ZrAl3 (I4/mmm), stoichiometric compound, Al3Zr-type (D0_23) structure
functional: r2SCAN + transition-state theory with r2SCAN vibrations
remark: this method missed its lab check on diffusion in compounds; may not be converged with the cell's size; a lower path may exist
Ea of the formula-unit net-transport diffusivity (not tracer) at 300 °C, ∥ c: 5.51 eV
base-10 logarithm of the formula-unit diffusion coefficient for net, non-tracer transport parallel to c, in cm²/s, at 100 °C: -73.3
base-10 logarithm of the formula-unit diffusion coefficient for net, non-tracer transport parallel to c, in cm²/s, at 300 °C: -47.3
base-10 logarithm of the formula-unit diffusion coefficient for net, non-tracer transport parallel to c, in cm²/s, at 400 °C: -40.1
D0,c(formula unit), net transport, not tracer: 10 cm²/s
c-axis activation volume for net diffusive transport of whole formula units (not tracer diffusion): 1.75 atomic volumes

SiO2 on the (001) surface of Si0.75Ge0.25 constrained in plane to the silicon lattice, O vacancy with added F (charge +1; 1.8 Å into the amorphous SiO2 from the interface; nearest its centre are F at 0.0 Å, Si at 1.7 Å and Si at 2.0 Å) in a stack
functional: PBEsol on HSE06 geometries
remark: atoms' shifts narrowly missed their lab check; one small model of the interface; the alloy is an ordered stand-in
change in initial-state O 1s binding energy caused by the defect at one atom 3.8 Å from its centre: 0.33 eV
change in initial-state O 1s binding energy caused by the defect at one atom 3.9 Å from its centre: 0.31 eV
defect-induced Si 2p core-level binding energy shift (initial-state approximation, single atom at 4.0 Å from the defect centre, lower-valued of 2 groups there): 0.30 eV
initial-state ΔBE(Si 2p) due to the defect (single atom, higher ΔBE of 2 site types 4.0 Å from defect center): 0.54 eV

the gas-phase dissociation H2NCH2CH2NH2 → NH2CHCH2NH2 + H, parent molecule: ethylenediamine
functional: r2SCAN-D4//ωB97X-D3(BJ)
remark: not checked against measurements
energy required to break the bond at T = 0 K: 3.59 eV

Cu (Fm-3m), O-P pair (interstitial O and P on Cu's site), 108-site supercell, 3.24 Å apart, sharing 3 host neighbours, O beside 6 Cu
functional: r2SCAN
change in relaxation volume upon pair formation: 0.4 Å^3
maximum displacement d_max of the host atoms: 0.20 Å
net Bader charge of oxygen: -1.16 e
closest O-Cu contact: 1.96 Å
net Bader charge of phosphorus: -0.56 e
closest P-Cu contact: 2.41 Å

amorphous silicon oxycarbide with 9% C and no H (modelled as Si42C10O64), one CO molecule, at one cell's bottleneck, in a ring of 12 Si, 1 C and 11 O atoms, centred 2.84 Å from the nearest atom of the undisturbed glass, closest contact C to O 2.85 Å, at the transition state
functional: r2SCAN+rVV10
remark: the glass is a bond-switching model; for the intact gas, which may also react with the glass
largest harmonic wavenumber of the guest species with the host immobilized: 2170 1/cm
guest harm. vib. freq. (2nd highest, glass fixed): 180 1/cm
ω_harm of the guest (3rd highest mode, fixed host): 130 1/cm
4th largest harmonic wavenumber of the guest species with the host immobilized: 120 1/cm
5th largest harmonic wavenumber of the guest species with the host immobilized: 80 1/cm

a-SiO2 (4.1 OH/nm²), reaction O-[C3H9Si]* + Mo(NMe2)4 → O-Mo(NMe2)3* + [C3H9Si]NMe2 (Mo(NMe2)4 = tetrakis(dimethylamido)molybdenum) at a full inhibitor layer of (dimethylamino)trimethylsilane (bound by SiMe3(NMe2) + H* → SiC3H9* + C2H7N; 2.8 per nm²), in-plane cell area 1.45 nm², pressure of the gas 10 Pa
functional: transition-state theory on optB88-vdW//r2SCAN+rVV10
remark: not checked against measurements; one patch of a glass that a learned potential made; the slab has a lower form; with estimated vibrations
log10(k/s⁻¹) from the adsorbed state at 250 °C: -17.2

N3≡Si• dangling bond near the Si3N4/Al0.25Ga0.75N polar-face interfaces, 1.0 Å into the amorphous Si3N4 from interface 2, the N face, (000-1), of Al0.25Ga0.75N against Si3N4, total charge 0, reaction: Si• + H2O → Si-OH + H
functional: HSE06
remark: one path at one site in one model; the released atom ends up bonded, not free; not checked against measurements
forward reaction barrier: 1.21 eV
reverse activation energy: 0.79 eV
energy of the final state relative to the initial state: 0.42 eV

Al2La (Fd-3m), interstitial Al
functional: PBEsol + dilute-defect thermodynamics
remark: not checked against measurements
low-temperature effective formation energy at exact stoichiometry: 3.44 eV

interstitial N at the Σ5 (310)[001] symmetric tilt grain boundary in L12 Al3Sc, 0.95 solute atoms per nm²
functional: PBEsol
remark: not checked against measurements
segregation energy from the same sort of site in bulk Al3Sc (negative if bound) at the most stable site: -1.01 eV

Pd3As (I-4), r²SCAN geometry
functional: HSE06
specific Sharvin conductance, (001) plane: 0.394 ×10¹⁵ S/m²
specific Sharvin conductance, (100) plane: 0.257 ×10¹⁵ S/m²
specific Sharvin conductance, (110) plane: 0.262 ×10¹⁵ S/m²
specific Sharvin conductance, (101) plane: 0.376 ×10¹⁵ S/m²
specific Sharvin conductance, (111) plane: 0.363 ×10¹⁵ S/m²

Ru(0001), with a quarter layer of O in hcp hollows (2×2), surface Ru atom (bonded to O and 9 Ru, and to Hf of the adsorbate; 1.3 Å below the adsorbate-free surface's top heavy atom) beside intact adsorbed Hf(OMe)4, coverage 0.99 per nm²
functional: r2SCAN ΔSCF on r2SCAN+rVV10 geometries
remark: its lab check passed, but had no case like this
Fermi-referenced Ru 3d5/2 XPS binding energy calibrated to a single measured peak: 279.79 eV
ruthenium 3d5/2 core-electron binding energy shift (ΔCEBE) from the same level in the substrate: -0.20 eV
Ru 3d5/2 core-level shift excluding final-state screening, relative to the same line of the substrate: -0.22 eV
core-hole screening contribution to the Ru 3d5/2 BE shift relative to the substrate signal: 0.02 eV

gas-phase reaction GeCl2(PH3) → GeCl2 + PH3
functional: ωB97M(2)//PBE0-D3(BJ)
remark: not checked against measurements
reaction enthalpy for bond cleavage at 298 K: 36.1 kJ mol⁻¹